Task: estimate the LDA result for polar orthorhombic (Pca21) Hf0.25Zr0.75O2 with La on 12.5% of the cation sites and compensating vacancies on 3.12% of the O sites (zero external stress, one Zr21Hf7La4O62 SQS supercell, one domain, index 1 for the long axis and 3 for the polar axis, pointing along P relative to fluorite) (remark: not checked against measurements; the polar phase is strongly distorted).
Answer: piezoelectric strain coefficient d33 -1.3 pm/V, piezoelectric strain coefficient d31 3.0 pm/V, piezoelectric strain coefficient d32 -1.8 pm/V, piezoelectric strain coefficient d15 3.7 pm/V, piezoelectric strain coefficient d24 12.2 pm/V and d33,f with in-plane substrate clamping, along c -1.04 pm/V

Task: estimate the r²SCAN+rVV10 result for polar orthorhombic (Pca21) Hf0.25Zr0.75O2 with Sc on 12.5% of the cation sites and compensating vacancies on 3.12% of the O sites (zero external stress, one Zr21Hf7Sc4O62 SQS supercell, one domain, index 1 for the long axis and 3 for the polar axis, pointing along P relative to fluorite) (remark: not checked against measurements; functionals disagree widely).
Answer: piezoelectric strain coefficient d33 0.5 pm/V and d33,f with in-plane substrate clamping, along c -0.04 pm/V